Computed values

compound  symmetry  case  functional  remark  result  expt.
ordered W0.5Mo0.5SeTe  #156  vanadium substituting for tungsten, site fraction 1/4  rev-vdW-DF2  -  lattice constant a 3.431 Å; lattice constant c 13.42 Å; mean distance from the doped site to its 6 nearest neighbours 2.595 Å; change in volume per atom -0.575 %  -
ScGa3C3  #187  (11-20) surface, 5.1 Å thick film  DFT-LDA  -  work function 4.13 eV  -
hexagonal GeSb2Te4  R-3m  (10-11) surface, 7.5 Å film  GGA-PBE  -  work function 4.86 eV  -
Si  Ia-3  (110) surface, 7.1 Å film, hydrogen-capped  GGA-PBE  -  distance between the film's outermost nuclei other than H 6.831 Å; shortest distance between two atoms other than H 2.312 Å  -
Cu4OS  P-43m  -  GGA-PBEsol  -  lattice constant a 4.530 Å; density 5.399 g/cm³; mean distance to the nearest neighbour 1.876 Å; mean distance from S to its 4 nearest neighbours 2.090 Å  -
NiRu  #123  (101) surface, 12.7 Å thick film  GGA-PBE  -  work function 5.09 eV  -
RuAs4  #14  -  r²SCAN  -  calculated band gap 0.27 eV  -
Ga2Al2SiO8  C2/m  (001) surface, 22.5 Å film  GGA-PBE  -  surface energy 1.50 J/m2  -
LaHg  #123  Al_{Hg}, biaxial ε∥ = +3% on (001), doping level 1/16  DFT-LDA  -  density of states within about 0.4 eV of the Fermi level 1.059 states/eV per atom  -
PtCuTeS  #119  -  LAK  -  density of states within about 0.4 eV of the Fermi level 0.491 states/eV per atom  -
monoclinic ZrO2  P21/c  (010) surface, 7.8 Å film  GGA-PBE  -  electron affinity 1.48 eV  ZrO2 (phase not stated): electron affinity = 2.5 eV
MgCd2Te3  P3m1  (11-20) surface, 9.3 Å film  GGA-PBE  -  calculated band gap 1.68 eV  -
tetragonal perovskite PTO  -  neutral V_{Ti}, 30-atom simulation cell  GGA-PBE  -  largest shift of a host atom 1.385 Å  -
ordered Sn0.125Si0.375Ge0.5  #215  neutral Sn_{Si}, 32-atom supercell, referenced to the pure elements  LAK  -  formation energy 0.09 eV  -
cobalt disilicide  -  (110) film, ca. 9 Å thick  GGA-PBEsol  -  work function 4.93 eV  -
ordered Hf0.5Ti0.5Se2  -  sheet  HSE  -  electron affinity 5.14 eV  -
ThAgPO  #129  neutral V_{Th}, 32-atom simulation cell  r2SCAN+SOC  -  density of states within about 0.4 eV of the Fermi level 0.351 states/eV per atom  -
TiNbSi4  #11  (010) surface, 7.1 Å thick film  GGA-PBE  doubtful: it includes the strain energy of another functional's geometry  surface energy 1.47 J/m2  -
ReWMoO9  P3m1  -  optB88-vdW  -  formation energy -2.15 eV/atom  -
InGa2P3  #44  (010) surface, 17.7 Å thick film  GGA-PBEsol  -  calculated band gap 0.78 eV  -
TaNbN2  P-6m2  (11-20) surface, 4.4 Å film  GGA-PBE  -  work function 4.14 eV  -
Ge3SnSi2N8  Pm  -  GGA-PBEsol  -  energy of mixing from Ge3Si3N8 and Ge3Sn3N8 in the Pm structure 43.63 meV/atom  -
Si3CSn2  #44  -  rSCAN  -  density of states within about 0.2 eV of the Fermi level 0.114 states/eV per atom  -
hexagonal germania  -  (0001) surface, 5.8 Å thick film  GGA-PBE  -  ionization potential 8.18 eV  -
wurtzite GaAs  P63mc  (11-20) surface, 8.0 Å film  DFT-LDA  doubtful: it includes the strain energy of another functional's geometry  surface energy 0.70 J/m2  GaAs (F-43m): surface energy = 0.76 J/m² ((110) face, fracture surface energy)
Ti8C5  #166  O_{C} (site 2 of 3), site fraction 1/20  GGA-PBEsol  -  lattice constant a 6.064 Å; lattice constant c 14.73 Å; mean distance from the doped site to its 6 nearest neighbours 2.161 Å; change in volume per atom -0.314 %  -
ordered Cd0.5Hg0.5S  #160  (11-20) surface, 8.4 Å thick film  HSE  -  calculated smallest direct gap 2.000 eV  -
NbReSi  #189  (10-10) surface, 11.9 Å thick film  GGA-PBE  -  mean distance to the nearest neighbour 2.525 Å; distance between the film's outermost nuclei 10.29 Å; shortest distance between two atoms 2.369 Å  -
rock-salt titanium carbide  -  -  vdW-DF-C09  -  density of states within about 0.2 eV of the Fermi level 0.150 states/eV per atom  -
lanthana  #164  neutral V_{O} (6-fold site), -1% biaxial strain in the (0001) plane, 30-atom supercell  GGA-PBEsol  -  mean outward shift of the defect site's first shell of neighbours 0.068 Å; largest shift of a host atom 0.068 Å  -
TaNb2P3  #187  -  GGA-PBE  -  density of states within about 0.4 eV of the Fermi level 0.271 states/eV per atom  -
KTlCl2  #164  (10-10) surface, 11.2 Å thick film  HSE06@PBE  -  electron affinity 2.17 eV  -